[r2SCAN meta-GGA] rhombohedral Ba3 Ir1 La1 O6 [R-3c, rhombohedral]: electron polaron mass = 3.1 m_e
[r2SCAN meta-GGA] tetragonal Ba1 Ca2 Zn1 [P4/mmm, tetragonal]: field gradient Vzz (Ca) = -0.01 ×10²¹ V/m², field gradient Vzz (Zn) = 0.60 ×10²¹ V/m²
[r²SCAN + SOC] monoclinic B2 Be1 Ca1 O5 [P21/c, monoclinic], holes (remark: The holes are so heavy that they may hop rather than move in bands, which the calculation assumes): highest power factor over relaxation time (900 K) = 15 ×10¹⁰ W/(m K² s)
[BEEF-vdW] half-Heusler TiNiSb: magnetic moment = 0.00 μB/atom
[r²SCAN+rVV10] cubic Br3 P1 Sr3 [I4132, cubic], temp. 300 K: lattice thermal conductivity = 1.5 W/(m K), lattice thermal conductivity in 100 nm grains = 1.0 W/(m K), lattice thermal diffusivity = 1.3 mm²/s, four phonon percent of heat carrying phonons scattering = 10, tunnelling percent of conductivity = 13
[r²SCAN+rVV10 and r²SCAN] orthorhombic Al4 Ga1 Sb5 [Imm2, orthorhombic]: hole polaron mass = 0.36 m_e
[r2SCAN meta-GGA] Rb2CaPd3F12 [P-1]: hole mass (at 19° from the normal to the ac plane) = 3.0 m_e, hole mass (at 6° from c) = 12 m_e
[r2SCAN meta-GGA] monoclinic Al11 Au1 Mg17 [Cm, monoclinic], 197Au Mössbauer spectrum: quadrupole splitting (Au) = 0.43 mm/s, field gradient Vzz (Au) = 3.94 ×10²¹ V/m², field gradient's asymmetry (Au) = 0.46
[rev-vdW-DF2] hcp yttrium [P63/mmc, hexagonal]: elastic constant C66 = 25.8 GPa [lab value: C66 = 24.7 GPa (hcp, 300 K)]
[r2SCAN meta-GGA] rhombohedral Cl12 N1 Sc7 [R-3, rhombohedral]: Curie temperature = 34 K, mean field temperature = 81 K, Curie Weiss temperature = 81 K, magnon bandwidth = 224 meV
[r²SCAN + SOC] orthorhombic Co1 Ge1 Pt6 [Fmmm, orthorhombic]: orbital moments (spins along b, Co) = 0.075 μB, orbital moments (spins along c, Co) = 0.030 μB
[r2SCAN meta-GGA] La2Mn2GeSi [P4mm]: field gradient Vzz (Mn) = -0.46 ×10²¹ V/m², field gradient's asymmetry (Mn) = 0.69, quadrupole coupling size (Mn) = 3.66 MHz, highest NQR line (Mn) = 1.02 MHz, field gradient Vzz (Ge) = 2.97 ×10²¹ V/m², field gradient's asymmetry (Ge) = 0.00
[r2SCAN meta-GGA] orthorhombic La2 Pt1 Zn5 [Cmcm, orthorhombic]: field gradient Vzz (Pt) = 36.1 ×10²¹ V/m², field gradient's asymmetry (Pt) = 0.26
[r2SCAN meta-GGA] monoclinic Ge3 Ir1 Sc2 [Cm, monoclinic]: field gradient Vzz (Ir) = -8.96 ×10²¹ V/m², field gradient's asymmetry (Ir) = 0.16, quadrupole coupling size (Ir) = 177 MHz, highest NQR line (Ir) = 88.8 MHz
[r2SCAN meta-GGA] CaYAuIn [P4mm]: field gradient Vzz (Au) = 3.85 ×10²¹ V/m², field gradient's asymmetry (Au) = 0.00, quadrupole coupling size (Au) = 50.9 MHz, highest NQR line (Au) = 25.4 MHz
[r²SCAN+rVV10 with HSE06 band edges] SiC(110) (F-43m)/Bi2Te3(0001) (R-3m) heterojunction: valence offset (film less substrate) = -0.95 eV, conduction offset (film less substrate) = 1.19 eV
[r2SCAN meta-GGA] monoclinic Ir1 Ru1 Y4 [C2/c, monoclinic], 193Ir Mössbauer spectrum: quadrupole splitting (Ir) = 2.74 mm/s, field gradient Vzz (Ir) = 16.6 ×10²¹ V/m², field gradient's asymmetry (Ir) = 0.66
[HSE06 + SOC] rhombohedral Cd1 In4 P4 S1 [R3m, rhombohedral]: undoped Seebeck coefficient (a, 600 K) = -679 μV/K, undoped Seebeck coefficient (c, 600 K) = -1132 μV/K
[r2SCAN meta-GGA] tetragonal Co1 Ga1 Ir2 [P4/mmm, tetragonal], 193Ir Mössbauer spectrum: quadrupole splitting (Ir) = -0.10 mm/s, field gradient Vzz (Ir) = -0.64 ×10²¹ V/m², field gradient's asymmetry (Ir) = 0.00
[r2SCAN meta-GGA] orthorhombic Ir1 Sb1 Yb1 [Pnma, orthorhombic], 193Ir Mössbauer spectrum: quadrupole splitting (Ir) = 2.68 mm/s, field gradient Vzz (Ir) = 17.3 ×10²¹ V/m², field gradient's asymmetry (Ir) = 0.13
[HSE06 hybrid DFT] Bi2OS2 [P4/nmm], Pb on Bi's site, site 2c at 0.25 0.25 0.63 (remark: further charges may be stable): transition level above valence band (0/-1) = 0.02 eV, transition level below conduction band (0/-1) = 1.26 eV
[r2SCAN meta-GGA] rhombohedral Au2 Hf2 Zn15 [R-3m, rhombohedral]: quadrupole coupling size (Au) = 50.6 MHz, highest NQR line (Au) = 25.3 MHz
[r²SCAN+rVV10 and r²SCAN] orthorhombic Al2 S2 Se2 Sr1 [Cccm, orthorhombic]: electron polaron mass = 1.0 m_e
[r²SCAN + SOC] triclinic C2 Mn1 Na1 O6 [P-1, triclinic]: orbital moments (spins along [1 0.03 −0.51], Mn) = -0.003 μB
[r2SCAN meta-GGA] MgIrB [P-6m2]: quadrupole coupling size (Ir) = 196 MHz, highest NQR line (Ir) = 97.8 MHz
[r²SCAN + SOC] tetragonal Ca1 Fe1 Ir1 P2 [I-4m2, tetragonal]: orbital moments (spins along c, Fe) = -0.014 μB, orbital moments (spins along [1 −1 0], Fe) = 0.041 μB
[r2SCAN meta-GGA] triclinic As2 Cr1 F1 [P-1, triclinic]: electrons per atom (filled shells, Cr 3d) = 4.5, band centre from the Fermi level (filled shells, Cr 3d) = -2.11 eV, electrons per atom (filled shells, As 4s) = 1.7, band centre from the Fermi level (filled shells, As 4s) = -10.90 eV, electrons per atom (filled shells, As 4p) = 3.3, band centre from the Fermi level (filled shells, As 4p) = -2.99 eV
[HSE06 + SOC] Sr2Ca2Bi2S [I4/mmm]: undoped conductivity over relaxation time (a, 600 K) = 0.0017 ×10¹⁸ per Ω m s, undoped conductivity over relaxation time (a, 900 K) = 0.041 ×10¹⁸ per Ω m s, undoped conductivity over relaxation time (c, 600 K) = 0.0014 ×10¹⁸ per Ω m s, undoped conductivity over relaxation time (c, 900 K) = 0.028 ×10¹⁸ per Ω m s
[r2SCAN meta-GGA] MoNiAsO [Pmmn]: plasma frequency = 3.21 eV, rms Fermi velocity = 3.43 ×10⁵ m/s, resistivity times mean free path = 17.3 ×10⁻¹⁶ Ω m², lowest plasma frequency = 2.03 eV, highest plasma frequency = 4.35 eV, resistivity times mean free path along best axis = 9.69 ×10⁻¹⁶ Ω m²
[HSE06 hybrid DFT] GaSb0.062N0.938 [P63mc, hexagonal], random alloy: calculated band gap = 0.98 eV
[r2SCAN meta-GGA] orthorhombic In4 Ir1 S1 [Imma, orthorhombic], 193Ir Mössbauer spectrum: quadrupole splitting (Ir) = 2.35 mm/s, field gradient Vzz (Ir) = 13.3 ×10²¹ V/m², field gradient's asymmetry (Ir) = 0.98
[GW (G0W0@r²SCAN)] Cu2CdO4 [I41/a]: calculated band gap = 1.19 eV